{"formula": "Zr4Ag4Al3Ga", "sg": "No. 44", "xc": "SevenNet-l3i5 (machine-learned potential)", "remark": "doubtful: the cell and its end members may not have kept one structure", "energy relative to the composition-weighted average of ZrAgAl and ZrAgGa in their P-6m2 forms [meV per atom]": -1.631}